Computed values

Task: estimate the r2SCAN+rVV10 result for a free-standing (001) film of 6 cation layers cut from polar orthorhombic (Pca21) ZrO2 (polar axis c, with 1 × (O added as a peroxide) on each face per 27 Å² cell, faces named by its polarization as cut) (remark: not checked against measurements; the film left that phase as it relaxed, and what it became depends on the search).
Answer: mean bond length of peroxide O bound to 2 cations (at the polarization's negative face) 2.24 Å and mean Bader charge of peroxide O bound to 2 cations (at the polarization's negative face) -0.70 e